{"formula": "Rb2Te", "sg": "#194", "xc": "hybrid DFT (HSE06)", "theoretical lowest direct bandgap [eV]": 2.542}